Simulation summary

aq. HO2⁻ oxidation of Si(SiH3)F2-SiH3 (Si-Si bond, Si cluster model) (6 additional explicit water molecules, 1 M etchant, stepwise oxidation) was studied in r²SCAN-D4/SMD//B3LYP-D4 (remark: this method missed its lab check), where its Gibbs free energy of the reactant complex relative to the separated reactants at 25 °C equals 14.0 kJ mol⁻¹, its free energy of intermediate 1 (adduct) at 25 °C with respect to the separated reactants equals 5.7 kJ mol⁻¹, its relative free energy of the second transition structure (H transfer) at 25 °C, with the sum of the isolated reactants set to zero equals 2.4 kJ mol⁻¹, its relative free energy at 25 °C of the adduct formed as the second intermediate, with the sum of the isolated reactants set to zero equals -37.7 kJ mol⁻¹, its Gibbs free energy of TS3 relative to separated reactants, Si-O formation with Si-Si and O-O cleavage and H transfer, at 25 °C equals -43.9 kJ mol⁻¹ and its product-complex free energy at 25 °C, referenced to the free reactants equals -577.6 kJ mol⁻¹.
Within DFT-HSE06, F on O's site next to F on O's site in alpha-quartz GeO2 in P3121 (in its lowest form at each charge) (remark: the pair may not be bound; energies and stresses disagree on it; not checked against measurements) is found to have a relaxation volume ΔV_rel of the -2 charge state, Fermi energy at the valence band edge of 0.9 Å^3 and a relaxation volume ΔV_rel of the -2 charge state, Fermi energy at the conduction band edge of -17.0 Å^3.
a single Re adatom on bare β-Mo2N(001) was studied in r²SCAN+rVV10 (remark: this method missed its lab check on metal adatoms; the adatom is metastable, as it's lower once it enters or rearranges the surface; functionals disagree on its spin; the slab's magnetism may be an artefact), where its Eb of the adatom relative to the free atom (negative = bound) equals -5.119 eV.
Within DFT (LDA), SnSSe over PtSe2 (Se, Sn and S planes from the bottom up) at the AbC AcB/AbC BaC midpoint stacking (stacking order: bottom → top, anions: uppercase, in-plane lattices: strained to match) (remark: not checked against measurements; rough, as the gap is nearly or fully closed) is found to have a ΔE vs. AbC AcB stacking of 18.92 meV per unit cell, a distance from the top atomic plane of the lower layer to the bottom atomic plane of the upper layer of 2.946 Å and a dipole potential step (upper vacuum relative to lower vacuum) of -196.3 mV.